Calculated properties

monoclinic (P21/c) HfO2 with Y on 6.25% of the cation sites and compensating vacancies on 1.56% of the O sites, with the dopants filling adjacent cation planes in turn, normal to the polar phase's c axis, stress-free, Hf30Y2O63 cell / HSE06 on r2SCAN+rVV10 geometries (remark: not checked against measurements) / energy relative to the polar Pca21 phase: -63.0 meV per formula unit
solution-phase reaction HOCl + GeH₃(GeH₃) → HCl + GeH₂(OH)(GeH₃) (solvent: water), in pure water, 1 M undissociated molecules, continuum solvation only / LC-ωPBE-D3(BJ)/SMD//B3LYP-D4 (remark: checked against only a few measurements) / Gibbs energy of reaction at 25 °C: -273.2 kJ/mol
an As vacancy with added H near the interface of Al2O3 on cation-terminated In0.5Ga0.5As(001), 7.9 Å into the In0.5Ga0.5As from interface 1, the upper cation-terminated (001) face of In0.5Ga0.5As against Al2O3 / HSE06 (remark: one site in one model; shallow levels aren't counted) / stable charge with the Fermi level at the VBM of In0.5Ga0.5As: 2 e / stable charge with the Fermi level at the CBM of In0.5Ga0.5As: 0.00 e
the reaction SiCl4* → SiCl3* + Cl* on Si-terminated MnP-type RhSi(011) (axes b < a < c) precovered with 10.1 F per nm², 1.58 nm² cell / r2SCAN+rVV10//rev-vdW-DF2 (remark: the same calculation in rev-vdW-DF2 missed its lab check on clean surfaces' barriers; the surface itself rearranges; the layer rearranges into a lower form than its reference; the layer has a lower arrangement that the search missed; the saddle has no imaginary mode on a rigid slab; counts from the reactant's rearranged layer; the top may be too high, as its layer is in a higher form than the reactant's; may include a further rebuilding of the surface; the saddle is mainly another motion than the bond's breaking) / activation barrier from the adsorbed reactant: 2.27 eV
Ge(110):H, reaction Si2H6(g) + H* → Si2H5* + H2(g) (exchange with a surface group; the molecule's Si atom gives one of its own H atoms to the leaving group, and takes the surface's) at a surface Ge atom, in-plane supercell area 1.36 nm² / transition-state theory on RPBE//r2SCAN+rVV10 (remark: not checked against measurements) / log10 of the rate of crossing the barrier in s⁻¹ (from the gas at 1 Torr, per free site, 300 °C): -15.8 / log10 of the rate of crossing the barrier in s⁻¹ (from the gas at 1 Torr, per free site, 400 °C): -12.8 / log10 of the rate of crossing the barrier in s⁻¹ (from the gas at 1 Torr, per free site, 500 °C): -10.6
6-fold site of α-AlF₃(011̄2), reaction Al* + 3 F* + 2 HBr(g) → Al vacancy + AlFBr2(g) + 2 HF(g) at a top Al atom (originally bonded to 6 F), 1.92 nm² slab cell / r2SCAN+rVV10 (remark: this method missed its lab check on which materials etch) / overall reaction energy per atom removed: 6.20 eV
near-interface O_i at the GaN(0001)/HfO₂ interface, 1.0 Å into the amorphous HfO2 from interface 1, the Ga face, (0001), of GaN against HfO2, bonded to 2 Ga + 1 N at charge +2, bonded to 1 Ga + 2 Hf at charge -2 / TASK (remark: one site in one model; the defect moves or rebonds away from this site; its depth differs with its charge; the same calculation in HSE06 missed its lab check) / effective correlation energy U (charge +1): -0.44 eV
C1 Ti1 (No. 225), diffusion of interstitial P, at the energy minimum P displaces one C atom and sits on its lattice site / r2SCAN+rVV10 on rescaled r2SCAN geometries (remark: not checked against measurements; the lowest interstitial has a host atom off its site, which may take a high barrier to reach; in the undisturbed crystal it would dissolve less, bind to vacancies more strongly and perhaps move faster; a lower path may have been missed; reaching this path from the most stable site may cost more) / migration barrier for diffusion in three dimensions (without zero-point energy): 3.44 eV / migration barrier for diffusion in three dimensions (with zero-point energy from r2SCAN): 3.44 eV
gaseous S(NEt2)2, name: bis(diethylamido)sulfur / binary-encounter-Bethe (BEB) theory on Hartree-Fock orbitals with an ωB97M-V threshold (remark: this method missed its lab check) / peak total electron-impact ionization cross section: 29.0 Å²
amorphous mixed oxide of indium, gallium and zinc in the atomic proportions 1:4:1, O atom (bonded to 1 In and 2 Ga; 3.59 Å from the defect) at an O vacancy holding one H (charge -1; as H on metal; the missing O was bonded to 1 In and 2 Ga; nearest metals Ga at 1.8 Å, Ga at 2.0 Å, In at 2.5 Å, Zn at 3.3 Å and Ga at 3.4 Å) / r2SCAN (remark: such values missed their lab check; a learned potential made the glass; it may ionize in a larger cell; metals trap two of the electrons, and in HSE06 such forms are almost never as stable as charge +1) / quadrupole coupling C_Q of ¹⁷O: 5.31 MHz / field-gradient asymmetry η: 0.33
free-standing wurtzite (P6_3mc) ZnO(101̄0) slab with 6 cation layers, bare 2×1 supercell of 34 Å² with 1 Ca substituting for Zn, dopants in the surface cation layer / one-shot HSE06 on r2SCAN+rVV10 orbitals and geometries (remark: not checked against measurements) / solution energy (taking up rock-salt CaO and giving off wurtzite ZnO): 0.126 eV per Ca
4H-SiC, Co at an interstitial site (Coᵢ), 4H polytype, charge state +1, spin S = 2/2 / HSE06 / distance from Co to C (the 3 nearest C): 2.11 Å / stretching force constant between Co and C (the 3 nearest C): 7.0 eV/Å² / distance from Co to Si (the 3 nearest Si): 2.11 Å / stretching force constant between Co and Si (the 3 nearest Si): 11.8 eV/Å² / distance from Co to C (the 4th to 6th nearest C): 2.29 Å / stretching force constant between Co and C (the 4th to 6th nearest C): 1.9 eV/Å²
Si(111):H, reaction Cl(g) + H* → HCl(g) (abstraction by a radical) at a surface Si atom, A_cell = 1.15 nm² / r2SCAN+rVV10 (remark: this method missed its lab check on barriers; a lower path may exist; a state is metallic, and so sensitive to the k-mesh; other bonds change too; the surface has already gained unpaired spins) / activation barrier (from the adsorbed state): 0.75 eV
hydrogen interstitial (H_i) in amorphous In-Hf oxide with In:Hf = 5:1, simulation cell of 155 atoms, sample ID 1, Fermi level at the conduction band bottom, energies vs. ½H₂ / HISS (remark: a learned potential made the glass; not checked against measurements) / formation energy at the most stable site (charge +1): -0.84 eV / formation energy at the most stable site (charge -1, counting only the hydride at -1): 0.57 eV / formation energy at the most stable site (charge -1, as a hydroxyl beside two trapped electrons): -0.05 eV
gas-phase dissociative electron attachment e⁻ + Sn(hmds)(OH) → Sn(OH)⁻ + hmds, hmds: bis(trimethylsilyl)amido / PBE0-D3(BJ)//ωB97X-D3(BJ) (remark: not checked against measurements) / thermochemical threshold energy at 0 K: 2.52 eV
aqueous conversion of [TaO(HPO4)(OH)3(H2O)]²⁻ (distorted octahedral, singlet, ligand bound by 1 phosphoryl O, protonated at phosphoryl O) to [TaO(HPO4)(OH)3]²⁻ (octahedral, singlet, ligand bound by 2 phosphoryl O, protonated at phosphoryl O), balanced by liquid water; ligand, in any protonation state: phosphate / LC-ωPBE-D3(BJ)/SMD//B3LYP-D4 with no outer waters (remark: not checked against measurements) / standard Gibbs energy change at 25 °C: 5.7 kJ/mol